{"formula": "Ba2AlSbO6", "sg": "Fm-3m", "xc": "PBE0@PBE", "theoretical smallest valence-to-conduction band gap at the same k-point [eV]": 4.009}
{"formula": "ordered Ba0.25Sr0.75O2", "sg": "Fmmm, #69", "case": "ε_[001] = -2%, uniaxial", "xc": "GW (G₀W₀@r²SCAN)", "theoretical smallest valence-to-conduction band gap at the same k-point [eV]": 5.053}
{"formula": "Ga2S2Te", "sg": "I41md, #109", "case": "ε_[100] = +0.5%, uniaxial", "xc": "TASK", "theoretical smallest valence-to-conduction band gap at the same k-point [eV]": 3.268}
{"formula": "As2Te3", "sg": "C2/m", "observed": "As2Te3 (monoclinic, C2/m): band gap = 1.0 eV (0 K)", "xc": "r²SCAN+D3(BJ)", "remark": "doubtful: a label or description may not fit the structure that was computed", "theoretical smallest valence-to-conduction band gap at the same k-point [eV]": 0.384}